{"formula": "lithium cobalt oxide", "sg": "Fd-3m, No. 227", "xc": "hybrid DFT (HSE06)", "calculated least direct gap [eV]": 4.36}
{"formula": "rubidium niobate", "sg": "R3m, No. 160", "xc": "hybrid DFT (HSE06)", "calculated least direct gap [eV]": 4.85}